{"compound": "intermediate in the aqueous cleavage of the Si-O bond of Si(OCH3)2(CH=CH2)-OCH3 by OH⁻", "system": "3 further explicit waters, etchant at 1 mol/L, associative path; at this point: adduct", "method": "ωB97M-V/SMD//B3LYP-D4", "Si-O Wiberg bond order (bond to the leaving group)": 0.51, "q_IAO(central Si) [e]": 1.73, "IAO charge on the leaving O [e]": -0.74}
{"compound": "intermediate in the aqueous cleavage of the Si-O bond of SiH2(OSiH3)-OSiH3 (a cluster model of hydrogen silsesquioxane) by HF2⁻", "system": "3 further explicit waters, etchant at 1 mol/L, associative path; at this point: adduct", "method": "ωB97M-V/SMD//B3LYP-D4", "Si-O Wiberg bond order (bond to the leaving group)": 0.53, "q_IAO(central Si) [e]": 1.35, "IAO charge on the leaving O [e]": -1.02, "Wiberg bond index of the newly formed Si–F bond": 0.40}
{"compound": "fourth transition state in the aqueous cleavage of the Si-O bond of Si(OH)3-OTi(OH)3 (a cluster model of a silicate of Ti) by HF with H3O⁺", "system": "3 further explicit waters, etchant at 1 mol/L, its parts already together, associative path; at this point: Si-O breaks and H transfer", "method": "ωB97M-V/SMD//B3LYP-D4", "Si-O Wiberg bond order (bond to the leaving group)": 0.40, "q_IAO(central Si) [e]": 1.94, "IAO charge on the leaving O [e]": -0.79}
{"compound": "third transition state in the aqueous cleavage of the Si-O bond of Si(NHSiH3)(OSiH3)(OH)-OSiH3 (a cluster model of silicon oxynitride) by H3PO4", "system": "3 further explicit waters, etchant at 1 mol/L, associative path; at this point: Si-O breaks", "method": "ωB97M-V/SMD//B3LYP-D4", "Si-O Wiberg bond order (bond to the leaving group)": 0.19, "q_IAO(central Si) [e]": 1.89, "IAO charge on the leaving O [e]": -0.86}